Simulation summary

- GeO4V2 [Fd-3m]: r²SCAN D_calc 5.35 g cm⁻³, E_coh 5.65 eV/atom
- Pb2Zr [I4/mcm]: r²SCAN D_calc 9.90 g cm⁻³, ΔE vs. competing phases 69 meV atom⁻¹, E_coh 3.93 eV/atom, DOS at the Fermi level 0.38 per eV per atom